With r²SCAN+rVV10, we obtain for potassium metathiosilicate in P-1, no. 2 a hole mass (at 8° from [11−1]) of 2.9 m_e, a hole mass (at 13° from [1−11]) of 5.9 m_e and a hole mass (at 17° from [1−1−1]) of 10 m_e.

With r²SCAN+U, we obtain for CoCr3(PO4)4 in Pm, no. 6 a hole mass (along c) of 2.3 m_e, a hole mass (along a) of 3.3 m_e and a hole mass (along b) of 16 m_e.